{"compound": "amorphous Si₃N₄ with 4.3×10¹⁴ cm⁻² NH₂ and 4.3×10¹⁴ cm⁻² NH", "system": "HfCl4 adsorbed on a full inhibitor layer of pinacolborane (bound by HBpin + H* → BC6H12O2* + H2; 1.7 per nm²), at a gas pressure of 10 Pa, in a 1.16 nm² simulation cell", "method": "transition-state theory on ωB97M-V//r2SCAN+rVV10", "remark": "not checked against measurements; one patch of a glass that a learned potential made; the slab has a lower form; with estimated vibrations", "log10(equilibrium coverage) of the molecularly adsorbed species at 250 °C, as a fraction of sites and with reactions neglected": 0.0}
{"compound": "clean Ru(0001)", "system": "reaction [C6H8]H* + RuO4 → [C6H8]ORuO2(OH)* at a full inhibitor layer of 1-hexyne (bound by BuCCH → C6H9* + ½ H2; 6.3 per nm²), lateral cell area: 1.57 nm²", "method": "optB88-vdW//r2SCAN+rVV10", "remark": "not checked against measurements", "reaction energy from the separated reactants to the adsorbed products [eV]": -1.39}
{"compound": "(001)-oriented monoclinic HfO₂ with an aminated surface of 3.8 NH₂ bridges and 3.8 OH bridges per nm²", "system": "reaction O-H* + MoCl5 → O-MoCl4* + HCl, at a gas pressure of 10 Pa, in a 1.06 nm² simulation cell", "method": "transition-state theory on rev-vdW-DF2//r2SCAN+rVV10", "remark": "this method missed its lab check on sticking probabilities; the adsorbed molecule has a nearly broken bond; the slab has a lower form; with estimated vibrations", "log10 of the net rate per site in s⁻¹ at 150 °C, ignoring competing reactions": 4.2, "log10 of the net rate per site in s⁻¹ at 250 °C, ignoring competing reactions": 4.1, "log10 of the net rate per site in s⁻¹ at 350 °C, ignoring competing reactions": 4.1, "log10 of the net rate per site in s⁻¹ at 450 °C, ignoring competing reactions": 4.0}
{"compound": "clean W(110)", "system": "reaction MoCl5 → MoCl4* + Cl* at a full inhibitor layer of aniline (bound by aniline → C6H6N* + ½ H2; 2.7 per nm²), at a gas pressure of 10 Pa, in a 1.48 nm² simulation cell", "method": "transition-state theory on r2SCAN+rVV10", "remark": "not checked against measurements; from a constrained structure, not a true saddle; other bonds change too; the inhibitors move aside, over an unknown barrier; the product can fall back, so it assumes a further step that takes 1 s; with estimated vibrations", "log10 of the net rate per site in s⁻¹ at 250 °C, ignoring competing reactions": -0.5, "log10 of the net rate per site in s⁻¹ at 400 °C, ignoring competing reactions": -0.2, "log10 of the net rate per site in s⁻¹ at 550 °C, ignoring competing reactions": 0.0}
{"compound": "bare TiN(100) surface", "system": "reaction [C6H13BO2]* + Ru(tmm)(CO)3 → [C6H13BO2]Ru(tmm)(CO)2* + CO (Ru(tmm)(CO)3 = tricarbonyl(trimethylenemethane)ruthenium) at a full inhibitor layer of pinacolborane (bound by HBpin → HBpin*; 2.2 per nm²), less one molecule per cell,, at a gas pressure of 10 Pa, in a 1.78 nm² simulation cell", "method": "transition-state theory on rev-vdW-DF2//r2SCAN+rVV10", "remark": "not checked against measurements; from a constrained structure, not a true saddle; its electronic state is in doubt; with estimated vibrations", "log10 of the forward rate constant from the adsorbed state (s⁻¹) at 250 °C": -13.5}
{"compound": "amorphous SiO2 with 4.1 OH per nm², carrying the product of O-H* + Mo(MeCp)(CO)2(NO) → O-Mo(CO)2(NO)* + MeCpH", "system": "reaction Mo(CO)2(NO)* + H2 → Mo(CO)(NO)(H2)* + CO, lateral cell area: 1.45 nm²", "method": "rev-vdW-DF2//r2SCAN+rVV10", "remark": "not checked against measurements; one patch of a glass that a learned potential made; the slab has a lower form", "reaction energy from the separated reactants to the adsorbed products [eV]": 1.19, "ΔE_rxn (separated reactants → separated products) [eV]": 1.47, "E_des of the gaseous product [eV]": 0.28}
{"compound": "hydroxylated m-ZrO₂(1̄11) surface (4.5 bridging OH/nm²)", "system": "reaction O-H* + Mo(cht)(CO)3 → O-Mo(CO)3(cht·H)* (Mo(cht)(CO)3 = tricarbonyl(cycloheptatriene)molybdenum), at a gas pressure of 10 Pa, in a 1.33 nm² simulation cell", "method": "transition-state theory on optB88-vdW//r2SCAN+rVV10", "remark": "r2SCAN+rVV10 missed its lab check on sticking probabilities; a lower, reacted state exists", "log10 of the reverse rate constant in s⁻¹ at 250 °C": 10.3}
{"compound": "hydroxylated rutile SnO2(110), with 4.7 terminal OH and 4.7 bridging OH per nm²", "system": "reaction Ru(tmm)(CO)3 → Ru(tmm)(CO)2* + CO (Ru(tmm)(CO)3 = tricarbonyl(trimethylenemethane)ruthenium) at a full inhibitor layer of (dimethylamino)trimethylsilane (bound by SiMe3(NMe2) + H* → SiC3H9* + C2H7N; 2.3 per nm²), 1.29 nm² cell, gas at 10 Pa", "method": "transition-state theory on r2SCAN+rVV10", "remark": "not checked against measurements; from a constrained structure, not a true saddle; sensitive to the slab's thickness; the final products' energy is unknown; with estimated vibrations", "log10 of the net rate per site in s⁻¹ at 150 °C, ignoring competing reactions": -50.7, "log10 of the net rate per site in s⁻¹ at 250 °C, ignoring competing reactions": -40.9, "log10 of the net rate per site in s⁻¹ at 350 °C, ignoring competing reactions": -34.3}
{"compound": "NH₂/H-terminated Si(100)-(2×1) (one of each per dimer, all NH₂ on the same side of the dimer row)", "system": "reaction [C4H9S]* + MoCl5 → Cl* + [C4H9S]MoCl4 at a full inhibitor layer of butanethiol (bound by BuSH + NH2* → C4H9S* + NH3; 3.4 per nm²), less one molecule per cell,, lateral cell area: 1.18 nm²", "method": "rev-vdW-DF2//r2SCAN+rVV10", "remark": "not checked against measurements", "reaction energy from the separated reactants to the adsorbed products [eV]": -1.29, "ΔE_rxn (separated reactants → separated products) [eV]": -0.35}
{"compound": "disordered RuO2 layer on Ru(0001), with 3.8 OH per nm² (a model of ruthenium's native oxide), carrying the product of O-H* + RuO4 → O-RuO3(OH)*", "system": "reaction RuO3(OH)* + H2 → RuHO2(OH)2*, 1.57 nm² cell", "method": "optB88-vdW//r2SCAN+rVV10", "remark": "not checked against measurements; its electronic state is in doubt; one patch of a glass that a learned potential made; the reference surface relaxed to a lower form; the surface rearranged as it relaxed", "activation energy Ea referenced to the adsorbed state [eV]": 1.03, "ETS relative to the separated reactants [eV]": 1.04, "reaction energy from the separated reactants to the adsorbed products [eV]": -0.31}
{"compound": "clean Cu(111)", "system": "reaction C2H5S2* → C2H5S* + S* at a full inhibitor layer of 1,2-ethanedithiol (bound by ethanedithiol → C2H5S2* + ½ H2; 6.1 per nm²), lateral cell area: 1.48 nm²", "method": "transition-state theory on r2SCAN+rVV10", "remark": "this method missed its lab check on layers' densities and losses; a surface atom is also pulled from its site; the product can fall back, so it assumes a further step that takes 1 s; the products may lie far above their lowest places; with estimated vibrations", "log10 of the net rate per site in s⁻¹ at 150 °C, ignoring competing reactions": -8.9, "log10 of the net rate per site in s⁻¹ at 250 °C, ignoring competing reactions": -7.2, "log10 of the net rate per site in s⁻¹ at 350 °C, ignoring competing reactions": -6.1, "log10 of the net rate per site in s⁻¹ at 450 °C, ignoring competing reactions": -5.3}
{"compound": "hydroxylated (0001) face of hexagonal La₂O₃ at an areal OH density of 10.0 nm⁻²", "system": "reaction Ru(tmm)(CO)3 → Ru(tmm)(CO)2* + CO (Ru(tmm)(CO)3 = tricarbonyl(trimethylenemethane)ruthenium) at a full inhibitor layer of aniline (bound by aniline + OH* → C6H6N* + H2O; 3.3 per nm²), at a gas pressure of 10 Pa, in a 1.20 nm² simulation cell", "method": "transition-state theory on ωB97M-V//r2SCAN+rVV10", "remark": "not checked against measurements; from a constrained structure, not a true saddle; the final products' energy is unknown; the slab has a lower form; the surface has many forms, and lower ones may exist; with estimated vibrations", "log10 of the net rate per site in s⁻¹ at 150 °C, ignoring competing reactions": -38.0, "log10 of the net rate per site in s⁻¹ at 250 °C, ignoring competing reactions": -31.0, "log10 of the net rate per site in s⁻¹ at 350 °C, ignoring competing reactions": -26.2}
{"compound": "amorphous Al2O3 with 7.2 OH per nm², carrying the product of O-H* + MoCp2H2 → O-MoH2(C5H5)* + CpH", "system": "H2 adsorbed, 1.11 nm² cell", "method": "transition-state theory on ωB97M-V//r2SCAN+rVV10", "remark": "not checked against measurements; one patch of a glass that a learned potential made; the slab has a lower form", "molecular desorption activation energy from the local Arrhenius slope at 250 °C [eV]": 0.03, "log10(k_des/s⁻¹) for molecular desorption at 150 °C": 12.4, "log10(k_des/s⁻¹) for molecular desorption at 250 °C": 12.5, "log10(k_des/s⁻¹) for molecular desorption at 350 °C": 12.5, "log10(k_des/s⁻¹) for molecular desorption at 450 °C": 12.5}
{"compound": "amorphous MoO3 with 4.1 OH per nm² (a model of molybdenum's native oxide)", "system": "MoCl5 adsorbed on a full inhibitor layer of bis(dimethylamino)dimethylsilane (bound by SiMe2(NMe2)2 + H* → SiC4H12N* + C2H7N; 2.0 per nm²), 1.46 nm² cell", "method": "transition-state theory on r2SCAN+rVV10", "remark": "not checked against measurements; a structure isn't fully relaxed; one patch of a glass that a learned potential made; with estimated vibrations", "molecular desorption activation energy from the local Arrhenius slope at 400 °C [eV]": 0.78, "log10 of the attempt frequency for molecular desorption in s⁻¹ at 400 °C": 18.3, "log10(k_des/s⁻¹) for molecular desorption at 250 °C": 10.8, "log10(k_des/s⁻¹) for molecular desorption at 400 °C": 12.5}
{"compound": "bare CoSi2(111), ending in a Si-Co-Si trilayer", "system": "reaction MoO2Cl2 → MoO2Cl* + Cl* at a full inhibitor layer of (dimethylamino)trimethylsilane (bound by SiMe3(NMe2) → SiC5H14N* + H*; 2.7 per nm²), 1.10 nm² cell", "method": "rev-vdW-DF2//r2SCAN+rVV10", "remark": "not checked against measurements; the inhibitors move aside, over an unknown barrier; the top may be a constrained point on the way into the layer", "ETS relative to the separated reactants [eV]": 0.17, "ETS(inhibited) − ETS(uninhibited), each at its best site [eV]": 2.72}
{"compound": "amorphous InGaZnO₄ with 6.9×10¹⁴ OH/cm²", "system": "MoF6 adsorbed, lateral cell area: 1.16 nm²", "method": "transition-state theory on HSE06-D3(BJ)//r2SCAN+rVV10", "remark": "not checked against measurements; a lower, reacted state exists; includes a rearrangement of the surface; one patch of a glass that a learned potential made; the slab has a lower form", "molecular desorption activation energy from the local Arrhenius slope at 250 °C [eV]": 2.09, "log10(k_des/s⁻¹) for molecular desorption at 150 °C": -7.0, "log10(k_des/s⁻¹) for molecular desorption at 250 °C": -2.2, "log10(k_des/s⁻¹) for molecular desorption at 350 °C": 1.0, "log10(k_des/s⁻¹) for molecular desorption at 450 °C": 3.3}